Simulation summary

| Compound | Case | Method | Remark | ⁶⁷Zn NMR quadrupolar coupling parameter C_Q [MHz] |
|---|---|---|---|---|
| gallium zinc oxide (amorphous, 1 Ga per 1 Zn) | Zn atom (bonded to 4 O; to 3 O without the defect; 3.39 Å from the defect) at interstitial H (charge +1; as a hydroxyl; nearest metals Zn at 2.3 Å, Ga at 2.6 Å, Ga at 2.6 Å, Zn at 2.6 Å and Zn at 2.7 Å) | LAK on r2SCAN geometries | such values missed their lab check; a learned potential made the glass | 45.6 |
| indium zinc oxide (amorphous, 1 In per 2 Zn) | Zn atom (bonded to 4 O; 2.52 Å from the defect) at interstitial H (charge +1; as a hydroxyl; nearest metals Zn at 2.5 Å, In at 2.6 Å, Zn at 2.6 Å, Zn at 2.6 Å and In at 3.0 Å) | HSE06 on r2SCAN geometries | such values missed their lab check; a learned potential made the glass; includes a lasting rearrangement of the glass | 26.8 |
| indium zinc oxide (amorphous, 1 In per 5 Zn) | Zn atom (bonded to 4 O at 1.93 to 2.00 Å), undefected host, quenched structure no. 4 | r2SCAN with semicore states | such values missed their lab check; a learned potential made the glass; the sign means little, as η is near 1 | -17.0 |
| amorphous In-Ga-Zn oxide (In:Ga:Zn = 1:3:6) | Zn atom (bonded to 5 O; to 4 O without the defect; 2.75 Å from the defect) at interstitial H (charge -1; as a hydroxyl; nearest metals Zn at 2.6 Å, Zn at 2.6 Å, Zn at 2.6 Å, Ga at 2.7 Å and Zn at 2.7 Å) | LAK on r2SCAN geometries | such values missed their lab check; a learned potential made the glass; metals trap two of the electrons, and in HSE06 such forms are almost never as stable as charge +1; includes a lasting rearrangement of the glass | 21.6 |